Computed values

formula; system; method; remark; Zr 3d5/2 binding energy (referenced to the vacuum level of the adsorbate-free surface, calibrated to one measured line) [eV]
(001)-oriented monoclinic ZrO2 after surface hydroxylation (7.5 × 10¹⁴ OH/cm² in bridging sites); "surface Zr atom (bonded to 6 O, and to N of the adsorbate; 1.0 Å below the adsorbate-free surface's top heavy atom) beside the adsorbed product of the step O-H* + Zr(NEtMe)4 → O-Zr(NEtMe)3* + HNEtMe, θ = 0.93 nm⁻²"; r2SCAN ΔSCF on r2SCAN+rVV10 geometries; "its lab check passed, but had no case like this; its calibration, in a metal, may not carry over; the product may have lower forms; less sure for a transition metal in a compound"; 186.55